compound	functional	remark	result
Pnnm CrB4(001) on F-43m CdSe(110)	r2SCAN+rVV10 with HSE06 band edges	this method failed a lab check: a barrier's change between two metals on one substrate	electron barrier -0.18 eV; hole barrier 1.57 eV
Sr0.5Pb0.5Hf0.25Ti0.75O3/LaScO3 on La0.5Y0.5Al0.25Sc0.75O3(001)	a dielectric-dependent hybrid+SOC	-	hole barrier from the first layer into the second 0.873 eV; calculated first layer's gap 2.645 eV; calculated second layer's gap 6.212 eV
monoclinic Cu<sub>2</sub>GeSe<sub>3</sub> (010) covered by hexagonal Ti<sub>3</sub>AlC<sub>2</sub> (0001)	r2SCAN+rVV10	this method failed a lab check: work of separation	work of separation 3.41 J/m²
a-HfO<sub>2</sub> with a crystalline Mo<sub>3</sub>TaN<sub>4</sub> metal gate, interfacial oxygen 4.5 nm⁻²	DFT (r2SCAN)	a learned potential made the glass; this method failed its lab check	effective work function 4.970 eV
a-Tm<sub>0.8</sub>Y<sub>0.2</sub>O<sub>1.5</sub>/monolayer WS<sub>2</sub> interface	DFT (r2SCAN)	a learned potential made the glass; this method failed its lab check	insulator density 8.178 g/cm³; insulator's optical permittivity 3.770
cubic RuSe<sub>2</sub> (100) covered by orthorhombic CaNb<sub>2</sub>O<sub>4</sub> (100)	r2SCAN+rVV10	-	work of separation 1.16 J/m²; shortest distance across 2.64 Å; interface dipole -0.97 eV
film of rhombohedral Sr<sub>3</sub>P<sub>2</sub>O<sub>8</sub> (01-12) on orthorhombic BaSiN<sub>2</sub> (010)	r2SCAN+rVV10 with HSE06 band edges	-	valence offset (film less substrate) -4.01 eV; conduction offset (film less substrate) -0.61 eV
amorphous SiO<sub>2</sub>/predominantly crystalline HfO<sub>2</sub> with an oxide layer of 75% phosphorus and 25% strontium	r2SCAN with HSE06's opening	a learned potential made the glass	calculated slab gap 4.726 eV
Si (001)/VP interface	r2SCAN with HSE06 band edges	this method failed its lab check	electron barrier 0.44 eV; hole barrier 0.68 eV
rhombohedral Al<sub>2</sub>O<sub>3</sub> (01-12) covered by orthorhombic PtGe (101)	r2SCAN+rVV10	-	shortest distance across 1.96 Å; interface dipole 0.67 eV
P4/nmm LaCuOSe(100) on P-421m BaTe3(100)	r2SCAN+rVV10	-	work of separation 0.51 J/m²; shortest distance across 2.66 Å; interface dipole -0.78 eV
Cmcm ZrSi2(021) on I4/mmm Bi2O2Se(101)	r2SCAN+rVV10	this method failed a lab check: work of separation	work of separation 0.73 J/m²
Si (001)/LaCu<sub>2</sub> interface	DFT (r2SCAN)	-	interface energy -0.51 J/m²
InGaAs<sub>2</sub> (110)/ScGa<sub>3</sub> interface	DFT (r2SCAN)	-	interface energy 0.28 J/m²
cubic SiGe (110) covered by cubic YPtSb (110)	r2SCAN+rVV10	-	work of separation 1.83 J/m²; shortest distance across 2.39 Å; interface dipole -1.09 eV
junction between Al<sub>0.375</sub>Ga<sub>0.625</sub>As<sub>0.125</sub>Sb<sub>0.875</sub> and In<sub>0.375</sub>Al<sub>0.5</sub>Ga<sub>0.125</sub>As<sub>0.5625</sub>Sb<sub>0.4375</sub> on GaSb(001)	HSE06+SOC	-	electron barrier from the first layer into the second -0.318 eV; hole barrier from the first layer into the second 0.272 eV; calculated first layer's gap 0.992 eV; calculated second layer's gap 0.945 eV